DFT results

compound	symmetry	system	method	remark	result
GaP	-	substitutional Pt on the Ga site (Pt_Ga), net charge +1, S = 1 spin state, roughly Cs-symmetric	DD-PBE0 on HSE06 geometries	the ground state is unsure	total spin population on the Ga atoms 0.28 electrons; total spin population on the P atoms 1.16 electrons; total spin population on the Pt atoms 0.56 electrons
wurtzite GaN	P63mc	Mn on Ga's site next to Sc on Ga's site, charge +2, spin 1, about Cs symmetry	r2SCAN on HSE06 geometries	-	total spin population on the Ga atoms 0.11 electrons; total spin population on the Mn atoms 1.94 electrons; total spin population on the N atoms -0.06 electrons; total spin population on the Sc atoms 0.01 electrons